Computed values

Sb1 Sc1 Y1 (#129) by r2SCAN+rVV10 -> calculated band gap 0.00 eV
RbAuS (Cmcm) by HSE06 -> calculated band gap 2.88 eV
CuPt-ordered GaAlAs2 by HSE06 -> calculated band gap 1.69 eV
N3 Ti3 Zr1 (#160) by r2SCAN -> calculated band gap 0.00 eV
Ga2 S1 Si1 (#122) by DD-r2SCANH with spin-orbit coupling -> calculated band gap 2.13 eV
LuAP (LuAlO3) (#62) by DD-RSH-CAM with spin-orbit coupling -> calculated band gap 9.10 eV
Ac3InS6 (Cmc21) by r2SCAN+rVV10 -> calculated band gap 2.78 eV
Bi2 Ca2 O1 Sr2 (#139) by HSE06 -> calculated band gap 1.34 eV
Cu1 Ga1 Mg2 S4 (#121) by HSE06 -> calculated band gap 2.98 eV
PtAg3 (Pmmm) by r2SCAN -> calculated band gap 0.00 eV
S1 Sb4 Y5 (#87) by r2SCAN+rVV10 -> calculated band gap 0.00 eV
B1 Pt2 (#194) by rev-vdW-DF2 -> calculated band gap 0.00 eV
Al1 Ga3 Sb4 (#215) by HSE06 -> calculated band gap 1.06 eV
Cs2 Cu2 Se4 Ti1 (#132) by HSE06 -> calculated band gap 2.25 eV
kiddcreekite Cu6SnWS8 by r2SCAN -> calculated band gap 0.77 eV
monoclinic HfO2 (P21/c) by r2SCANh -> calculated band gap 5.50 eV; vs expt.: band gap 5.8 eV (monoclinic)
As2 Cu1 Ga3 Te2 (#5) by HSE06 -> calculated band gap 0.99 eV
Al2 Ca6 O1 (#12) by r2SCAN -> calculated band gap 0.00 eV
F5 Rb1 S1 (#62) by HSE06 -> calculated band gap 6.50 eV
InAl2Sb3 (Cc) by r2SCANh -> calculated band gap 1.76 eV
Ca2 La1 O6 Ru1 (#4) by HSE06 -> calculated band gap 2.72 eV
Ca3 F3 N1 (#221) by HSE06 -> calculated band gap 3.40 eV
MoO2Br2 (Cc) by HSE06 -> calculated band gap 2.19 eV
strontium orthogermanate (Sr2GeO4) (#227) by HSE06 -> calculated band gap 3.06 eV
Br1 F1 Mn1 (#59) by HSE06 -> calculated band gap 4.36 eV
Sn5Se7 (C2/m) by r2SCAN -> calculated band gap 0.00 eV
Ca1 Ge1 O5 Sn1 (#15) by DD-r2SCANH with spin-orbit coupling -> calculated band gap 6.05 eV
Cd2 Se1 Te1 (#115) by HSE06 -> calculated band gap 1.36 eV
Zr5Re (C2/m) by r2SCAN -> calculated band gap 0.00 eV
Mg2GeO4 (R-3) by HSE06 -> calculated band gap 5.27 eV; vs expt.: Mg2GeO4 (spinel, Fd-3m): optical gap 5.1 eV (film, spectroscopic ellipsometry)
orthorhombic silicon diarsenide by rev-vdW-DF2 -> calculated band gap 0.82 eV
Ba2EuNbO6 (C2/m) by HSE06 -> calculated band gap 3.71 eV